First-principles data

Calculations on substitutional arsenic on the oxygen site (AsO) in β-Ga₂O₃ (C2/m, #12) (O site with 4 Ga ligands, mean bond length 2.01 Å, net spin moment 1 μB when the charge is +4 and 0 μB when it is +3) with DD-r²SCAN (remark: it has rearranged away from the named sites; one charge is never the lowest (negative U); an unsure charge correction; one vibration describes it poorly; the host also self-traps holes; such barriers missed their lab check, and real ones can be far lower) yield a classical hole capture barrier at charge +3 from the configuration coordinate diagram of 0.22 eV and an Eb (Marcus), hole capture, q = +3 of 0.11 eV. With HSE06, we obtain for the selenium–selenium complex (SeSi–SeSi) in Si-I (total spin moment of 0 μB in the +2 charge state and 1 μB in the +1 charge state) (remark: from an extrapolated curve; such barriers missed their lab check, and real ones can be far lower) an Eb,n (classical, CC diagram, q = +2 before capture) of 2.30 eV. With HSE06, we obtain for substitutional lithium on the hafnium site (LiHf) in m-HfO₂ (total spin moment of 1 μB in the -2 charge state and 0 μB in the -3 charge state) (remark: one charge is never the lowest (negative U); such barriers missed their lab check, and real ones can be far lower) an Eb,n (classical, CC diagram, q = -2 before capture) of 1.52 eV. With HISS, we obtain for Nb on Si's site in α-quartz SiO2 (P3221) (net spin 2 μB at charge -1 and 1 μB at charge -2) (remark: one vibration describes it poorly; such barriers missed their lab check, and real ones can be far lower) an Eb,n (classical, CC diagram, q = -1 before capture) of 2.45 eV. Calculations on substitutional lithium on the zinc site (LiZn) in wurtzite ZnO (total spin moment of 1 μB in the 0 charge state and 0 μB in the -1 charge state) with HISS (remark: this level is far from its measurements; such barriers missed their lab check, and real ones can be far lower) yield an Eb,n (classical, CC diagram, q = 0 before capture) of 0.41 eV. Calculations on substitutional sulfur on the oxygen site (SO) in alpha-Al₂O₃ (N↑ − N↓ equivalent to 1 μB at q = +3 and 0 μB at q = +2, higher-lying local minimum at q = +3) with HSE06 (remark: one charge is never the lowest (negative U); such barriers missed their lab check, and real ones can be far lower) yield a classical hole capture barrier at charge +2 from the configuration coordinate diagram of 0.17 eV and an Eb (Marcus), hole capture, q = +2 of 0.19 eV. Calculations on a silicon interstitial (Siᵢ) in 4H-SiC (N↑ − N↓ equivalent to 0 μB at q = +4 and 1 μB at q = +3, higher-lying local minimum at q = +4) with r2SCAN (remark: one charge is never the lowest (negative U); one charge would lose its carrier to a band; such barriers missed their lab check, and real ones can be far lower) yield a classical hole capture barrier at charge +3 from the configuration coordinate diagram of 0.35 eV and an Eb (Marcus), hole capture, q = +3 of 0.35 eV. With r2SCAN, we obtain for substitutional vanadium on the gallium site in InGaZnO₄ (P2/m, #10) (cation-ordered structure, total magnetic moment 0 μB for q = +2 and 1 μB for q = +1) (remark: from an extrapolated curve; such barriers missed their lab check, and real ones can be far lower) an Eb,n (classical, CC diagram, q = +2 before capture) of 0.02 eV, an Eb (Marcus), electron capture, q = +2 of 0.02 eV and an Eb (Marcus), hole capture, q = +1 of 0.00 eV.